First-principles data

DD-r2SCAN + one-dimensional multiphonon theory with HSE06 coupling gives titanium replacing lanthanum in hexagonal lanthanum oxide (spin magnetic moments of 1 and 0 μB in charge states 0 and -1, respectively, metastable in charge state -1) (remark: a lower electronic state was found; from an extrapolated curve; such values missed their lab check badly, and real capture can be far faster) a direct multiphonon capture cross-section at 300 K (electron capture at charge 0) of 9e-15 cm².

rev-vdW-DF2 on r2SCAN+rVV10 geometries predicts that the reaction Ge-Se + NH3 → Ge-NH2 + H-Se of one molecule with one Ge-Se bond in amorphous GeSe2 (lowest found in a search over such bonds) (remark: the same calculation in r2SCAN+rVV10 missed its lab check on reaction energies; a learned potential made the glass) has a reaction energy (from the free gas and the empty glass, negative if favourable) of 0.11 eV.

ωB97M-V/SMD//B3LYP-D4 with 12 explicit outer waters predicts that aqueous [TeO(H3SiO4)2(OH)3]⁻ (octahedral, singlet, ligand bound by 2 O, protonated at O ×6; ligand, in any protonation state: silicate) has a total intrinsic atomic orbital charge on the outer waters of 0.08 e.

optB88-vdW//rev-vdW-DF2 gives the reaction SiH2I2* → SiH2I* + I* on Si-terminated CoSi2(111) precovered with 3.4 (EtCp) per nm² (1.49 nm² cell) (remark: the same calculation in rev-vdW-DF2 missed its lab check on clean surfaces' barriers; the layer has a lower arrangement that the search missed; a lower path may have been missed; no saddle, and the path may rise further) an energy of the proposed path's top above the adsorbed reactant of 2.16 eV and an energy of the proposed path's top relative to the gas-phase reactant of 1.50 eV.